DFT results

Q: What does r2SCAN on r2SCAN+rVV10 geometries give for a surface Pt atom (bonded to 9 Pt, and to O of the adsorbate; 0.1 Å above the adsorbate-free surface's top heavy atom; one of 3 alike) beside the adsorbed product of the step MoO2Cl2 → MoOCl2* + O* on bare Pt(111) (coverage 0.94 per nm²) (remark: the program warned about the relaxation's electronic state; the product may have lower forms)?
A: The Q_Bader of Pt (ground state) is 0.20 e and the Pt Bader charge (core-hole state, incl. hole charge) is 0.21 e.